Simulation summary

[LAK on r2SCAN geometries] amorphous InGaZnO4 of low density (5.53 g/cm³), O atom (bonded to 1 Ga and 2 Zn; 3.11 Å from the defect) at an O vacancy holding one H (charge +1; as H on metal; the missing O was bonded to 1 In and 2 Zn; nearest metals Zn at 1.5 Å, Zn at 1.6 Å, In at 2.5 Å, Ga at 2.9 Å and Zn at 3.4 Å) (remark: such values missed their lab check; a learned potential made the glass): quadrupole coupling C_Q of ¹⁷O = 4.30 MHz